Computed values

crystal; case; method; remark; permanent energy change of the relaxed substrate and any sputtered or scattered species at rest, referenced to the unbombarded substrate and free projectile [eV]
α-quartz SiO2(0001) with 9.7 geminal silanols per nm², after adding 5.6 HCl per nm²; one impact of a neutral 25 eV Ar atom, incident along the normal, on a line that passes 1.41 Å from Cl 2.6 Å above the top and 1.92 Å from H 2.7 Å above the top, slab at 0 K; r²SCAN+rVV10 on r²SCAN geometries; "not checked against measurements; a longer run might end differently; one trajectory, not a mean; too near zero to tell its sign"; 0.69
Si(110), with one H on each top Si atom; one impact of a neutral 25 eV Ar atom, incident along the normal, on a line that passes 1.30 Å from H 1.2 Å above the top and 1.31 Å from Si at the top, slab at 0 K; RPBE on r²SCAN geometries; "not checked against measurements; one trajectory, not a mean"; 3.64